DFT results

MgLu<sub>2</sub>GeO<sub>6</sub> (#146) was studied in PBEsol+D3(BJ), where its calculated E<sub>g</sub> equals 4.09 eV.